First-principles data

1. Pd2TiO6 in P-31m: r2SCAN (remark: doubtful) directional harmonic mean hole mass ⟨1/mh*⟩⁻¹ 1.915 m_0
2. Hf2BiNaO6 in Imm2: AM05 directional harmonic mean hole mass ⟨1/mh*⟩⁻¹ 1.624 m_0
3. ZnSrCaN2 in I4mm: r2SCAN (remark: doubtful: two programs disagree under PBEsol) directional harmonic mean hole mass ⟨1/mh*⟩⁻¹ 0.795 m_0
4. Pt2PdK2Te4 in Fmmm: HLE17 directional harmonic mean hole mass ⟨1/mh*⟩⁻¹ 0.884 m_0